Computed values

crystal	method	C-13 Fermi contact constant AFC at C1 [MHz]
NV⁻ in diamond with side Si at (−1.4, +0.4, +1)% strain	r2SCAN hyperfine tensor with core polarisation	155